{"formula": "AgBiAsI", "sg": "R3m", "case": "(11-20) surface, 8.3 Å film", "xc": "PBE+D3(BJ)", "remark": "doubtful: it includes the strain energy of another functional's geometry", "surface energy σ [J/m²]": 0.50}
{"formula": "TaVO5", "sg": "P2_1/m", "case": "(010) face, 5.6 Å film", "xc": "vdW-DF2", "remark": "doubtful: it includes the strain energy of another functional's geometry", "surface energy σ [J/m²]": 0.53}